Simulation summary

With r2SCAN meta-GGA, we obtain for intermetallic Pd6AuCu2Sn3 in Pmmm ((010) plane strained biaxially by -0.75%) an a-axis length of 3.842 angstrom, a unit-cell edge length b of 4.092 angstrom, a c-axis lattice parameter of 12.05 angstrom, a ρ_calc of 11.56 g/cm^3, a mean NN distance of 2.751 angstrom and a distance from copper to the closest atom in its first coordination shell of 2.729 angstrom.